GGA-PBEsol gives YScGa2N4 (space group R3m) a reciprocal of the direction-averaged inverse hole effective mass of 0.492 m_0. DFT-LDA predicts that KYSn$_{2}$O$_{6}$ (space group Amm2) (external pressure of 5 GPa) has a reciprocal of the direction-averaged inverse hole effective mass of 1.588 m_0. GGA-PBE gives Ba2AlNbO6 (space group Fm-3m) a reciprocal of the direction-averaged inverse hole effective mass of 1.180 m_0, a Voigt–Reuss–Hill shear modulus of 99.85 GPa, a modulus of elasticity (Hill average) of 247.6 GPa, a Poisson's ratio (Hill) of 0.240 and a longitudinal wave velocity of the polycrystalline aggregate of 6.842 km s⁻¹. GGA-PBE predicts that Ruddlesden–Popper Li$_{2}$SrNb$_{2}$O$_{7}$ (space group I4/mmm) (uniaxially strained by +0.5% along [001]) has a reciprocal of the direction-averaged inverse hole effective mass of 1.753 m_0, a strain energy per atom of 0.008 meV atom⁻¹ and a uniaxial stress (tension positive) of 0.379 GPa. r2SCAN meta-GGA gives InGaO$_{3}$ (space group R-3) (biaxial ε$_{∥}$ = +1%, (0001) plane) a reciprocal of the direction-averaged inverse hole effective mass of 1.962 m_0, a strain energy per atom of 2.588 meV atom⁻¹ and a direction-averaged in-plane stress σ$_{ip}$ (positive for tension) of 3.881 GPa. GGA-PBE predicts that YScO$_{3}$ (space group P6$_{3}$/mmc) (biaxial ε$_{∥}$ = +1.5%, (0001) plane) (remark: doubtful) has a reciprocal of the direction-averaged inverse hole effective mass of 1.402 m_0. r2SCAN meta-GGA gives LaNbO4 (space group P-4m2) (on the lattice of YNbO4) (remark: doubtful) a reciprocal of the direction-averaged inverse hole effective mass of 1.170 m_0. GGA-PBE gives Sc2InAlN4 (space group R-3m) a reciprocal of the direction-averaged inverse hole effective mass of 0.634 m_0.